- tetragonal ordered Mg<sub>0.25</sub>Cd<sub>0.75</sub>Te(1 0 3) surface [I-42m, tetragonal]: r²SCAN+rVV10 surface energy γ 0.54 J m-2
- HgZn4Te5 [R3m]: HSE06+D3 theoretical band-gap energy 1.46 eV
- orthorhombic CuHf<sub>23</sub>N<sub>12</sub> [Pmm2, orthorhombic]: r²SCAN V/N 15.2 Å³/atom
- orthorhombic La<sub>2</sub>CuInSe<sub>5</sub> [Pnma, orthorhombic]: HSE theoretical band-gap energy 1.41 eV
- Pd2Au5Zn [P4mm]: r²SCAN magnetization M 0.00 μ_B/atom
- Cd3BeSe4 [P-43m], Tl on Cd's site: r²SCAN+rVV10, against HSE06's band edges donor ionization energy 0.68 eV, ionization energy of the deepest defect level, measured from the nearer band edge 0.68 eV
- cubic Ti<sub>2</sub>NbPd [Fm-3m, cubic]: r²SCAN average formation energy E<sub>f</sub> for a vacancy set 1.28 eV
- zinc-blende InAs [F-43m]: RPA on RPBE's orbitals, for r²SCAN+rVV10's lowest face surface formation energy calculated within the random-phase approximation (RPA) 0.68 J m-2